DFT results

crystal	space group	theory	result
MnPd4Au3	I4/mmm	r2SCAN, with independent particles	film extinction coefficient at 193 nm 1.43; 193 nm refractive index (RI) of the film 1.32
RhIrIn2	Fm-3m	r2SCAN, with independent particles	film extinction coefficient at 193 nm 1.96; 193 nm refractive index (RI) of the film 2.62; layer thickness d (OD = 3, λ = 193 nm) 52 nm
La3Mg7In4	Immm	r2SCAN+rVV10, with independent particles	film extinction coefficient at 193 nm 1.83; 193 nm refractive index (RI) of the film 0.52; layer thickness d (OD = 3, λ = 193 nm) 64 nm
intermetallic AuTl3Bi	C2/m	r2SCAN, with independent particles	film extinction coefficient at 193 nm 1.70; 193 nm refractive index (RI) of the film 0.74; layer thickness d (OD = 3, λ = 193 nm) 68 nm
FeLiSi2O6 pyroxene	C2/c	r2SCAN+U with the gap of HSE06, with independent particles	film extinction coefficient at 193 nm 0.40; 193 nm refractive index (RI) of the film 1.65
LiPrTe (lithium praseodymium telluride)	P4/nmm	r2SCAN, with independent particles	film extinction coefficient at 193 nm 2.09; 193 nm refractive index (RI) of the film 1.67; layer thickness d (OD = 3, λ = 193 nm) 52 nm
CaPd4Ge2 (calcium palladium germanide)	P42/mnm	r2SCAN, with independent particles	film extinction coefficient at 193 nm 1.40; 193 nm refractive index (RI) of the film 1.50; layer thickness d (OD = 3, λ = 193 nm) 78 nm
intermetallic CaMg8Cu4	I4/mmm	r2SCAN, with independent particles	film extinction coefficient at 193 nm 1.53; 193 nm refractive index (RI) of the film 0.47
TbSnTe (terbium tin telluride)	P4/nmm	r2SCAN, with independent particles	film extinction coefficient at 193 nm 2.27; 193 nm refractive index (RI) of the film 1.34
intermetallic Sr3Pd2Sn7	Cmmm	r2SCAN, with independent particles	film extinction coefficient at 193 nm 1.75; 193 nm refractive index (RI) of the film 1.09
Sc3ZnO (scandium zinc oxide)	Pm-3m	r2SCAN, with independent particles	film extinction coefficient at 193 nm 1.71; 193 nm refractive index (RI) of the film 0.83
intermetallic Nb3Mo5	Im-3m	r2SCAN, with independent particles	film extinction coefficient at 193 nm 3.15; 193 nm refractive index (RI) of the film 0.94; layer thickness d (OD = 3, λ = 193 nm) 35 nm
intermetallic Mo6Fe7	R-3m	r2SCAN, with independent particles	film extinction coefficient at 193 nm 2.58; 193 nm refractive index (RI) of the film 0.89
CaPd3O4 (calcium palladium oxide)	Pm-3n	r2SCAN, with independent particles	film extinction coefficient at 193 nm 1.34; 193 nm refractive index (RI) of the film 1.85; layer thickness d (OD = 3, λ = 193 nm) 79 nm
IrSbSe4	P21/c	r2SCAN+rVV10 with the gap of HSE06, with independent particles	film extinction coefficient at 193 nm 1.91; 193 nm refractive index (RI) of the film 1.40
Ho2Al2Ge3 (holmium aluminum germanide)	C2/m	r2SCAN, with independent particles	film extinction coefficient at 193 nm 2.49; 193 nm refractive index (RI) of the film 1.05; layer thickness d (OD = 3, λ = 193 nm) 45 nm
Ni3InH (nickel indium hydride)	Pm-3m	r2SCAN, with independent particles	film extinction coefficient at 193 nm 1.72; 193 nm refractive index (RI) of the film 1.95
chalcopyrite AlCuTe2	-	r2SCAN with the gap of HSE06, with independent particles	film extinction coefficient at 193 nm 2.61; 193 nm refractive index (RI) of the film 2.17
GdIr3B2 (gadolinium iridium boride)	P6/mmm	r2SCAN, with independent particles	film extinction coefficient at 193 nm 1.87; 193 nm refractive index (RI) of the film 2.19; layer thickness d (OD = 3, λ = 193 nm) 56 nm
Li2Si3O7	Pbcm	r2SCAN with the gap of HSE06, with independent particles	film extinction coefficient at 193 nm 0.00; 193 nm refractive index (RI) of the film 1.63
CsCl-type GaCo	-	r2SCAN, with independent particles	film extinction coefficient at 193 nm 2.99; 193 nm refractive index (RI) of the film 3.05
intermetallic Ag5GaSn	C2/c	r2SCAN, with independent particles	film extinction coefficient at 193 nm 1.36; 193 nm refractive index (RI) of the film 1.00
V2Se3 (vanadium selenide)	C2/m	r2SCAN+rVV10 with the gap of HSE06, with independent particles	film extinction coefficient at 193 nm 1.63; 193 nm refractive index (RI) of the film 1.31
BiNiTe (bismuth nickel telluride)	Pmn21	r2SCAN+rVV10, with independent particles	film extinction coefficient at 193 nm 1.97; 193 nm refractive index (RI) of the film 1.21
Cu6ScO8 (copper scandium oxide)	Fm-3m	r2SCAN+U with the gap of HSE06, with independent particles	film extinction coefficient at 193 nm 0.59; 193 nm refractive index (RI) of the film 1.86
Gd3InO6 (gadolinium indium oxide)	Ia-3	r2SCAN with the gap of HSE06, with independent particles	film extinction coefficient at 193 nm 0.54; 193 nm refractive index (RI) of the film 2.56
ZnInGaTe4	I-4	r2SCAN with the gap of HSE06, with independent particles	film extinction coefficient at 193 nm 2.22; 193 nm refractive index (RI) of the film 1.67
double perovskite MoNiSr2O6	I4/m	r2SCAN+U with the gap of HSE06, with independent particles	film extinction coefficient at 193 nm 0.74; 193 nm refractive index (RI) of the film 1.18
AgCuVO4 (silver copper vanadium oxide)	Pnma	r2SCAN with the gap of HSE06, with independent particles	film extinction coefficient at 193 nm 1.05; 193 nm refractive index (RI) of the film 2.51
intermetallic YNiAg	Cmcm	r2SCAN, with independent particles	film extinction coefficient at 193 nm 1.54; 193 nm refractive index (RI) of the film 1.16
Li2Mn3B3O9	P1	r2SCAN+U with the gap of HSE06, with independent particles	film extinction coefficient at 193 nm 0.26; 193 nm refractive index (RI) of the film 1.93
intermetallic NiPdSn4	P4/mmm	r2SCAN, with independent particles	film extinction coefficient at 193 nm 2.10; 193 nm refractive index (RI) of the film 0.93; layer thickness d (OD = 3, λ = 193 nm) 54 nm